First-principles data

Co-Cu-Ag-Pt compound Co2Cu4AgPt (space group Pmm2) | MACE-MPA-0 (machine-learned potential) | min. optical phonon freq. at Γ (imag. as negative): 47.17 1/cm
Zn2Ge (space group Fm-3m) | r2SCAN meta-GGA | DOS within ~0.2 eV of E_F: 0.177 states/eV per atom | average v_F: 10.44 10⁵ m/s